Simulation summary

rev-vdW-DF2 gives SiI<sub>2</sub> on Si-terminated Mo<sub>3</sub>Si(110) with 5.9 O atoms per nm² preadsorbed (1.35 nm² cell) (remark: the layer rearranges into a higher form than its reference, and a lower one may exist; an adsorbed state may be short-lived) a d(I_ads–Mo_surf), shortest of 2.93 angstrom, a shortest silicon-silicon bond from adsorbate to surface of 2.34 angstrom, a d(Si_ads–Mo_surf), shortest of 2.48 angstrom and a longest I–Si bond in the adsorbed species of 2.69 angstrom.